{"compound": "Pb2Sn3O8", "space_group": "C2/m", "method": "DFT-PBEsol", "shear modulus (Hill average) [GPa]": 32.74, "Young's modulus (Hill average) [GPa]": 86.43, "Poisson's ratio (Hill average)": 0.320, "longitudinal speed of sound in a polycrystal [km/s]": 4.084, "transverse speed of sound in a polycrystal [km/s]": 2.102}
{"compound": "Ag2Se3", "space_group": "Fdd2, orthorhombic", "method": "MACE-MPA-0 (machine-learned potential)", "shear modulus (Hill average) [GPa]": 7.53, "Young's modulus (Hill average) [GPa]": 20.69, "Poisson's ratio (Hill average)": 0.374, "longitudinal speed of sound in a polycrystal [km/s]": 2.558, "transverse speed of sound in a polycrystal [km/s]": 1.147, "elastic Debye temperature [K]": 129.6}
{"compound": "Rb2BaZn2S4", "space_group": "P1, triclinic", "method": "PET-MAD-S 1.6 (machine-learned potential)", "shear modulus (Hill average) [GPa]": 15.87, "Young's modulus (Hill average) [GPa]": 40.33, "highest zone-centre vibration of the computed cell [cm⁻¹]": 324.8, "energy relative to the C2/m order [meV/atom]": 30.98, "Poisson's ratio (Hill average)": 0.271, "longitudinal speed of sound in a polycrystal [km/s]": 3.746}
{"compound": "Ca2SeF2", "space_group": "P-3m1, trigonal", "method": "DFT-PBEsol", "shear modulus (Hill average) [GPa]": 37.02, "Young's modulus (Hill average) [GPa]": 93.38, "elastic constant C11 [GPa]": 100.8, "elastic constant C12 [GPa]": 37.18, "elastic constant C13 [GPa]": 47.40}
{"compound": "Sn6Al2PN", "space_group": "C2/m, monoclinic", "method": "PET-OMat-S (machine-learned potential)", "shear modulus (Hill average) [GPa]": 12.02, "Young's modulus (Hill average) [GPa]": 33.52, "Poisson's ratio (Hill average)": 0.394, "longitudinal speed of sound in a polycrystal [km/s]": 3.395, "transverse speed of sound in a polycrystal [km/s]": 1.420, "elastic Debye temperature [K]": 169.2}
{"compound": "InB3N4", "space_group": "Cm, monoclinic", "method": "rev-vdW-DF2", "shear modulus (Hill average) [GPa]": 56.60, "Young's modulus (Hill average) [GPa]": 150.1, "Poisson's ratio (Hill average)": 0.326, "longitudinal speed of sound in a polycrystal [km/s]": 7.302, "transverse speed of sound in a polycrystal [km/s]": 3.708}
{"compound": "Mg6SSeTe4", "space_group": "P3m1, trigonal", "method": "MACE-MPA-0 (machine-learned potential)", "shear modulus (Hill average) [GPa]": 13.77, "Young's modulus (Hill average) [GPa]": 37.18, "elastic constant C11 [GPa]": 60.87, "elastic constant C12 [GPa]": 33.49, "elastic constant C13 [GPa]": 28.46, "elastic constant C33 [GPa]": 69.56}
{"compound": "CuSiPS", "space_group": "R3m, rhombohedral", "method": "MACE-MPA-0+D3(BJ) (machine-learned potential)", "shear modulus (Hill average) [GPa]": 27.08, "Young's modulus (Hill average) [GPa]": 74.20, "elastic constant C11 [GPa]": 127.4, "elastic constant C12 [GPa]": 72.74, "elastic constant C13 [GPa]": 73.72, "elastic constant C33 [GPa]": 167.5}